DFT results

We ran r2SCAN on Ba1 Ga2 Ge2 (Cmcm, no. 63) and found that its barium 5p occupation number per atom is 5.9, its mean energy of the filled barium 5p states measured from the Fermi level is -14.37 eV, its gallium 4s occupation number per atom is 1.1, its mean energy of the filled gallium 4s states measured from the Fermi level is -6.92 eV, its gallium 4p occupation number per atom is 2.2 and its mean energy of the filled gallium 4p states measured from the Fermi level is -3.68 eV.

We ran r2SCAN on La2AgZn (Fm-3m) and found that its zinc 3d occupation number per atom is 9.9 and its mean energy of the filled zinc 3d states measured from the Fermi level is -7.17 eV.

When K3 Nb2 O9 Pa1 (P3̄m1, no. 164) is calculated with r2SCAN, the niobium 4d occupation number per atom is 2.5, the DOS-weighted average of E − E_VBM over occupied Nb 4d states is -3.43 eV, the oxygen 2p occupation number per atom is 4.8 and the DOS-weighted average of E − E_VBM over occupied O 2p states is -1.96 eV.

When Co2 Ti1 Zn1 (P4/mmm, no. 123) is calculated with r2SCAN, the titanium 3d occupation number per atom is 3.0, the mean energy of the filled titanium 3d states measured from the Fermi level is -2.29 eV, the cobalt 3d occupation number per atom is 7.9, the mean energy of the filled cobalt 3d states measured from the Fermi level is -2.14 eV, the zinc 3d occupation number per atom is 9.9 and the mean energy of the filled zinc 3d states measured from the Fermi level is -7.34 eV.

When As3 Ir1 (Im3̄, no. 204) is calculated with r2SCAN, the iridium 5d occupation number per atom is 7.8, the DOS-weighted average of E − E_VBM over occupied Ir 5d states is -3.98 eV, the arsenic 4s occupation number per atom is 1.7, the DOS-weighted average of E − E_VBM over occupied As 4s states is -12.01 eV, the arsenic 4p occupation number per atom is 3.3 and the DOS-weighted average of E − E_VBM over occupied As 4p states is -4.53 eV.

We ran r2SCAN+rVV10 on Cs2 Sb2 Zr1 (Ibam, no. 72) and found that its cesium 5p occupation number per atom is 6.0, its DOS-weighted average of E − E_VBM over occupied Cs 5p states is -9.59 eV, its zirconium 4d occupation number per atom is 2.8, its DOS-weighted average of E − E_VBM over occupied Zr 4d states is -1.73 eV, its antimony 5s occupation number per atom is 1.7 and its DOS-weighted average of E − E_VBM over occupied Sb 5s states is -8.40 eV.

When Gd1 Ge1 Na1 O4 (Pnma, no. 62) is calculated with r2SCAN, the gadolinium 5d occupation number per atom is 1.1, the DOS-weighted average of E − E_VBM over occupied Gd 5d states is -2.21 eV, the gadolinium 4f occupation number per atom is 7.1, the DOS-weighted average of E − E_VBM over occupied Gd 4f states is -1.83 eV, the germanium 4s occupation number per atom is 0.6 and the DOS-weighted average of E − E_VBM over occupied Ge 4s states is -6.06 eV.

When Co2TiGe (Fm-3m) is calculated with r2SCAN, the cobalt 3d occupation number per atom is 7.9, the mean energy of the filled cobalt 3d states measured from the Fermi level is -2.35 eV, the titanium 3d occupation number per atom is 3.0, the mean energy of the filled titanium 3d states measured from the Fermi level is -2.68 eV, the germanium 4s occupation number per atom is 1.4 and the mean energy of the filled germanium 4s states measured from the Fermi level is -10.25 eV.

When Be3 Ge3 Mn4 O12 Se1 (P4̄3n, no. 218) is calculated with r2SCAN+U, the manganese 3d occupation number per atom is 5.2, the DOS-weighted average of E − E_VBM over occupied Mn 3d states is -2.20 eV, the germanium 4s occupation number per atom is 0.5, the DOS-weighted average of E − E_VBM over occupied Ge 4s states is -8.11 eV, the germanium 4p occupation number per atom is 1.0 and the DOS-weighted average of E − E_VBM over occupied Ge 4p states is -5.06 eV.

We ran r2SCAN+U on Fe2 Mg2 Na2 O24 S3 Se3 (R3, no. 146) and found that its iron 3d occupation number per atom is 5.6, its DOS-weighted average of E − E_VBM over occupied Fe 3d states is -5.93 eV, its selenium 4p occupation number per atom is 1.4, its DOS-weighted average of E − E_VBM over occupied Se 4p states is -5.60 eV, its sulfur 3p occupation number per atom is 1.2 and its DOS-weighted average of E − E_VBM over occupied S 3p states is -6.16 eV.

When Ga1 Ir2 La1 Si1 (P4/nmm, no. 129) is calculated with r2SCAN, the lanthanum 5d occupation number per atom is 2.1, the mean energy of the filled lanthanum 5d states measured from the Fermi level is -3.17 eV, the lanthanum 4f occupation number per atom is 0.2, the mean energy of the filled lanthanum 4f states measured from the Fermi level is -2.19 eV, the iridium 5d occupation number per atom is 8.1 and the mean energy of the filled iridium 5d states measured from the Fermi level is -3.15 eV.

We ran r2SCAN+rVV10 on Pu3 Rb4 Se8 Th1 (R3̄m, no. 166) and found that its rubidium 4p occupation number per atom is 6.0, its mean energy of the filled rubidium 4p states measured from the Fermi level is -12.47 eV, its thorium 6d occupation number per atom is 2.3, its thorium 5f occupation number per atom is 0.6, its mean energy of the filled thorium 5f states measured from the Fermi level is -3.07 eV and its plutonium 6d occupation number per atom is 1.8.

We ran r2SCAN on Ba1 O6 Pt1 Pu1 (P3̄1c, no. 163) and found that its barium 5p occupation number per atom is 5.9, its DOS-weighted average of E − E_VBM over occupied Ba 5p states is -11.20 eV, its platinum 5d occupation number per atom is 7.5, its DOS-weighted average of E − E_VBM over occupied Pt 5d states is -4.17 eV, its plutonium 6d occupation number per atom is 1.5 and its DOS-weighted average of E − E_VBM over occupied Pu 6d states is -4.43 eV.

We ran r2SCAN on Au1 Ba1 Ga1 (P6̄m2, no. 187) and found that its barium 5p occupation number per atom is 6.0, its mean energy of the filled barium 5p states measured from the Fermi level is -13.74 eV, its gold 5d occupation number per atom is 9.7, its mean energy of the filled gold 5d states measured from the Fermi level is -4.69 eV, its gallium 4s occupation number per atom is 1.6 and its mean energy of the filled gallium 4s states measured from the Fermi level is -5.96 eV.

When Ca2 Co1 N2 Rh1 (Pmmm, no. 47) is calculated with r2SCAN, the cobalt 3d occupation number per atom is 7.6, the mean energy of the filled cobalt 3d states measured from the Fermi level is -2.44 eV, the rhodium 4d occupation number per atom is 8.0, the mean energy of the filled rhodium 4d states measured from the Fermi level is -2.60 eV, the nitrogen 2p occupation number per atom is 4.4 and the mean energy of the filled nitrogen 2p states measured from the Fermi level is -4.34 eV.

We ran r2SCAN+U on Fe1 K1 Mn3 O8 (Cm, no. 8) and found that its potassium 3p occupation number per atom is 6.0, its DOS-weighted average of E − E_VBM over occupied K 3p states is -12.46 eV, its manganese 3d occupation number per atom is 4.8, its DOS-weighted average of E − E_VBM over occupied Mn 3d states is -4.32 eV, its iron 3d occupation number per atom is 5.6 and its DOS-weighted average of E − E_VBM over occupied Fe 3d states is -5.57 eV.

We ran r2SCAN on Al1 Ba1 Ir1 Zn2 (P4/mmm, no. 123) and found that its aluminum 3p occupation number per atom is 2.6 and its mean energy of the filled aluminum 3p states measured from the Fermi level is -2.78 eV.

We ran r2SCAN+rVV10 on H2 Rb2 S4 Th1 (C2/m, no. 12) and found that its rubidium 4p occupation number per atom is 6.0, its DOS-weighted average of E − E_VBM over occupied Rb 4p states is -10.02 eV, its thorium 6d occupation number per atom is 2.2, its thorium 5f occupation number per atom is 0.6, its DOS-weighted average of E − E_VBM over occupied Th 5f states is -0.77 eV and its hydrogen 1s occupation number per atom is 0.5.

When Br5 Cs2 Hf1 I1 (I4mm, no. 107) is calculated with r2SCAN+rVV10, the cesium 5p occupation number per atom is 6.0, the DOS-weighted average of E − E_VBM over occupied Cs 5p states is -7.03 eV, the hafnium 5d occupation number per atom is 2.5, the iodine 5p occupation number per atom is 5.4, the DOS-weighted average of E − E_VBM over occupied I 5p states is -1.04 eV and the bromine 4p occupation number per atom is 5.5.

When Mn1 Rh4 Sn3 Sr2 (P4̄m2, no. 115) is calculated with r2SCAN, the tin 5p occupation number per atom is 2.9 and the mean energy of the filled tin 5p states measured from the Fermi level is -3.05 eV.

When C₁₂H₂₁NO₄ (P1, no. 1) is calculated with r2SCAN+rVV10, the nitrogen 2p occupation number per atom is 3.9 and the DOS-weighted average of E − E_VBM over occupied N 2p states is -4.83 eV.

When Fe3 Mg2 O8 (C2/m, no. 12) is calculated with r2SCAN+U, the iron 3d occupation number per atom is 5.6, the mean energy of the filled iron 3d states measured from the Fermi level is -6.11 eV, the oxygen 2p occupation number per atom is 5.1 and the mean energy of the filled oxygen 2p states measured from the Fermi level is -3.28 eV.

When Ni1 Rh1 Sc1 Si3 (I4/mmm, no. 139) is calculated with r2SCAN, the silicon 3p occupation number per atom is 2.9 and the mean energy of the filled silicon 3p states measured from the Fermi level is -4.00 eV.

When La3Pd4Ga4 (Immm) is calculated with r2SCAN, the lanthanum 5d occupation number per atom is 1.9, the mean energy of the filled lanthanum 5d states measured from the Fermi level is -2.33 eV, the lanthanum 4f occupation number per atom is 0.2, the mean energy of the filled lanthanum 4f states measured from the Fermi level is -1.69 eV, the palladium 4d occupation number per atom is 9.2 and the mean energy of the filled palladium 4d states measured from the Fermi level is -3.33 eV.

When Li1 Nb1 Rb2 S4 (Fddd, no. 70) is calculated with r2SCAN+rVV10, the rubidium 4p occupation number per atom is 6.0, the DOS-weighted average of E − E_VBM over occupied Rb 4p states is -10.19 eV, the niobium 4d occupation number per atom is 3.9, the sulfur 3p occupation number per atom is 4.8 and the DOS-weighted average of E − E_VBM over occupied S 3p states is -1.60 eV.

We ran r2SCAN on ilmenite-type MgGeO₃ (R3̄, no. 148) and found that its germanium 4s occupation number per atom is 0.6, its DOS-weighted average of E − E_VBM over occupied Ge 4s states is -6.97 eV, its germanium 4p occupation number per atom is 0.9, its DOS-weighted average of E − E_VBM over occupied Ge 4p states is -3.96 eV, its oxygen 2p occupation number per atom is 5.2 and its DOS-weighted average of E − E_VBM over occupied O 2p states is -2.06 eV.

When Au5 Mg1 (C2/m, no. 12) is calculated with r2SCAN, the gold 5d occupation number per atom is 9.8 and the mean energy of the filled gold 5d states measured from the Fermi level is -4.58 eV.

When Au1 Cs6 H4 (Cmcm, no. 63) is calculated with r2SCAN+rVV10, the cesium 5p occupation number per atom is 6.0, the mean energy of the filled cesium 5p states measured from the Fermi level is -10.93 eV, the gold 5d occupation number per atom is 9.9, the mean energy of the filled gold 5d states measured from the Fermi level is -4.48 eV, the hydrogen 1s occupation number per atom is 1.6 and the mean energy of the filled hydrogen 1s states measured from the Fermi level is -3.10 eV.

We ran r2SCAN on Ca2 Cl3 Ge1 La1 S4 (Cmc2₁, no. 36) and found that its sulfur 3p occupation number per atom is 4.8, its DOS-weighted average of E − E_VBM over occupied S 3p states is -1.56 eV, its chlorine 3p occupation number per atom is 5.6 and its DOS-weighted average of E − E_VBM over occupied Cl 3p states is -2.71 eV.

We ran r2SCAN+rVV10 on Hf1 K3 Sc2 Te6 (C2/m, no. 12) and found that its potassium 3p occupation number per atom is 6.0, its mean energy of the filled potassium 3p states measured from the Fermi level is -15.55 eV, its scandium 3d occupation number per atom is 1.7, its mean energy of the filled scandium 3d states measured from the Fermi level is -3.16 eV, its hafnium 5d occupation number per atom is 2.8 and its tellurium 5s occupation number per atom is 1.8.

We ran r2SCAN+rVV10 on C₉H₁₄Cl₃HgN (Ama2, no. 40) and found that its nitrogen 2p occupation number per atom is 2.6, its DOS-weighted average of E − E_VBM over occupied N 2p states is -6.18 eV, its hydrogen 1s occupation number per atom is 0.7, its DOS-weighted average of E − E_VBM over occupied H 1s states is -5.13 eV, its mercury 5d occupation number per atom is 10 and its DOS-weighted average of E − E_VBM over occupied Hg 5d states is -5.18 eV.

When Br2 Cl2 K2 Pd1 (Cmmm, no. 65) is calculated with r2SCAN+rVV10, the chlorine 3p occupation number per atom is 5.6 and the DOS-weighted average of E − E_VBM over occupied Cl 3p states is -2.61 eV.